[DFT-r2SCAN] Mn2TaGe (I4/mmm): plasma frequency = 3.14 eV, rms Fermi velocity = 3.05 ×10⁵ m/s, resistivity times mean free path = 15.9 ×10⁻¹⁶ Ω m², lowest plasma frequency = 3.01 eV, highest plasma frequency = 3.40 eV, resistivity times mean free path along best axis = 13.8 ×10⁻¹⁶ Ω m²
[DFT-r2SCAN] BaIr2 (No. 191): plasma frequency = 3.81 eV, rms Fermi velocity = 3.72 ×10⁵ m/s, resistivity times mean free path = 14.7 ×10⁻¹⁶ Ω m², lowest plasma frequency = 1.01 eV, highest plasma frequency = 4.61 eV, resistivity times mean free path along best axis = 10.1 ×10⁻¹⁶ Ω m²
[DFT-r2SCAN] YbPtIn (P-62m): plasma frequency = 2.83 eV, rms Fermi velocity = 2.72 ×10⁵ m/s, resistivity times mean free path = 18.9 ×10⁻¹⁶ Ω m², lowest plasma frequency = 2.52 eV, highest plasma frequency = 3.38 eV, resistivity times mean free path along best axis = 14.8 ×10⁻¹⁶ Ω m²
[DFT-r2SCAN] PrCuSn (No. 194): plasma frequency = 2.66 eV, rms Fermi velocity = 5.30 ×10⁵ m/s, resistivity times mean free path = 40.7 ×10⁻¹⁶ Ω m², lowest plasma frequency = 1.76 eV, highest plasma frequency = 3.01 eV, resistivity times mean free path along best axis = 33.3 ×10⁻¹⁶ Ω m²
[DFT-r2SCAN] CaSc5In6 (No. 71): plasma frequency = 3.04 eV, rms Fermi velocity = 3.96 ×10⁵ m/s, resistivity times mean free path = 24.5 ×10⁻¹⁶ Ω m², lowest plasma frequency = 2.99 eV, highest plasma frequency = 3.06 eV, resistivity times mean free path along best axis = 22.9 ×10⁻¹⁶ Ω m²
[DFT-r2SCAN] Au5ZnIn (No. 63): plasma frequency = 6.86 eV, rms Fermi velocity = 11.6 ×10⁵ m/s, resistivity times mean free path = 12.5 ×10⁻¹⁶ Ω m², lowest plasma frequency = 6.60 eV, highest plasma frequency = 7.30 eV, resistivity times mean free path along best axis = 11.4 ×10⁻¹⁶ Ω m²
[DFT-r2SCAN] Pt12In3Bi (No. 123): plasma frequency = 2.56 eV, rms Fermi velocity = 2.81 ×10⁵ m/s, resistivity times mean free path = 23.2 ×10⁻¹⁶ Ω m², lowest plasma frequency = 1.68 eV, highest plasma frequency = 2.90 eV, resistivity times mean free path along best axis = 18.4 ×10⁻¹⁶ Ω m²
[DFT-r2SCAN] Y4SnGe2 (No. 122): plasma frequency = 0.74 eV, rms Fermi velocity = 2.71 ×10⁵ m/s, resistivity times mean free path = 341 ×10⁻¹⁶ Ω m², lowest plasma frequency = 0.69 eV, highest plasma frequency = 0.83 eV, resistivity times mean free path along best axis = 264 ×10⁻¹⁶ Ω m²
[DFT-r2SCAN] Zr2CuAl (No. 123): plasma frequency = 4.03 eV, rms Fermi velocity = 4.56 ×10⁵ m/s, resistivity times mean free path = 14.7 ×10⁻¹⁶ Ω m², lowest plasma frequency = 3.25 eV, highest plasma frequency = 4.37 eV, resistivity times mean free path along best axis = 11.5 ×10⁻¹⁶ Ω m²
[DFT-r2SCAN] Ga4Sn (No. 139): plasma frequency = 7.80 eV, rms Fermi velocity = 11.6 ×10⁵ m/s, resistivity times mean free path = 10.2 ×10⁻¹⁶ Ω m², lowest plasma frequency = 6.46 eV, highest plasma frequency = 8.39 eV, resistivity times mean free path along best axis = 8.89 ×10⁻¹⁶ Ω m²
[DFT-r2SCAN] EuOsRhB2 (No. 22): plasma frequency = 2.52 eV, rms Fermi velocity = 2.14 ×10⁵ m/s, resistivity times mean free path = 24.3 ×10⁻¹⁶ Ω m², lowest plasma frequency = 1.74 eV, highest plasma frequency = 3.00 eV, resistivity times mean free path along best axis = 20.1 ×10⁻¹⁶ Ω m²
[DFT-r2SCAN] hexagonal Laves phase ScRu2: plasma frequency = 4.01 eV, rms Fermi velocity = 3.15 ×10⁵ m/s, resistivity times mean free path = 10.3 ×10⁻¹⁶ Ω m², lowest plasma frequency = 3.51 eV, highest plasma frequency = 4.85 eV, resistivity times mean free path along best axis = 6.59 ×10⁻¹⁶ Ω m²
[DFT-r2SCAN] Sc3FeZn2 (No. 123): plasma frequency = 4.35 eV, rms Fermi velocity = 3.84 ×10⁵ m/s, resistivity times mean free path = 11.3 ×10⁻¹⁶ Ω m², lowest plasma frequency = 3.40 eV, highest plasma frequency = 4.75 eV, resistivity times mean free path along best axis = 9.43 ×10⁻¹⁶ Ω m²
[DFT-r2SCAN] La12Si6Bi (No. 204): plasma frequency = 1.21 eV, rms Fermi velocity = 1.33 ×10⁵ m/s, resistivity times mean free path = 52.2 ×10⁻¹⁶ Ω m², spin polarisation of current = -2 %
[DFT-r2SCAN] Ni2AgGa2 (No. 127): plasma frequency = 5.19 eV, rms Fermi velocity = 5.43 ×10⁵ m/s, resistivity times mean free path = 11.9 ×10⁻¹⁶ Ω m², lowest plasma frequency = 4.90 eV, highest plasma frequency = 5.73 eV, resistivity times mean free path along best axis = 7.63 ×10⁻¹⁶ Ω m²
[DFT-r2SCAN] SrCrN2 (No. 64): plasma frequency = 1.10 eV, rms Fermi velocity = 2.29 ×10⁵ m/s, resistivity times mean free path = 104 ×10⁻¹⁶ Ω m², lowest plasma frequency = 0.42 eV, highest plasma frequency = 1.81 eV, resistivity times mean free path along best axis = 42.3 ×10⁻¹⁶ Ω m²